Q: What does HSE06 on r2SCAN geometries give for As on In's site at the In core of the 90° Shockley partial in InP in F-43m (Burgers vector 1/6⟨112⟩, line along ⟨110⟩, glide plane (111), core structure: glide set, with the double-period reconstruction, one defect per 16.7 Å of line) (remark: the same calculation in r2SCAN missed its lab check in Si; includes the potential of a charged line, which depends on the cell)?
A: The dislocation binding energy for a Fermi level 0.82 eV above the valence band maximum, positive if attractive is 2.00 eV and the dislocation binding energy for a Fermi level 1.35 eV above the valence band maximum, positive if attractive is 1.31 eV.

Task: estimate the r2SCAN ΔSCF result for an In atom (with a share of the trapped electrons; neighbours O at 2.09, 2.21, 2.32 and 2.38 Å; nearest metal In at 3.03 Å; 2.85 Å from the defect) at interstitial H (charge -1; as a hydroxyl; nearest metals Zn at 2.5 Å, In at 2.6 Å, In at 2.8 Å, In at 2.9 Å and In at 3.3 Å) in amorphous mixed oxide of indium, gallium and zinc in the atomic proportions 10:1:1 (remark: not checked against measurements; a learned potential made the glass; it may ionize in a larger cell; metals trap two of the electrons, and in HSE06 such forms are almost never as stable as charge +1; without the cell's charged background, about 0.2 eV higher per unit of positive charge).
Answer: In 3d binding energy relative to the average for indium in the defect-free film -0.48 eV